Calculated properties

RPBE predicts that 211 MAX phase AlCTa2 (remark: without LO-TO splitting) has a highest-frequency Γ mode without LO–TO splitting of 650 1/cm.